Q: What does DFT (PBEsol) give for O_i at the 1/2⟨110⟩ 60° dislocation in aluminium (Al) (space group Fm-3m, cubic) (Burgers vector 1/2⟨110⟩, line along ⟨110⟩, glide plane (111), one defect per 8.5 Å of line)?
A: The distance from O to its nearest atom (at the core) is 1.90 Å, the Löwdin charge of O (at the core) is -0.73 e, the distance of its best site from the core's centre is 2.0 Å and the excess Voronoi volume of its best site in the clean core is 5.5 %.